Simulation summary

## hydroxylated α-cristobalite SiO₂(101) (single silanols, 4.9 OH/nm²), band of the bend of OH bonded to Si (mixed with the Si-O stretch of OH bonded to Si; the higher in wavenumber of 2 such; one mode per cell) at the reacting site after the step O-H* + HfCl4 → O-HfCl3* + HCl, 1.6 nm² cell
r²SCAN+rVV10 results
remark: such values missed their lab check in r2SCAN+rVV10; the product may have lower forms
wave number (harmonic): 910 cm⁻¹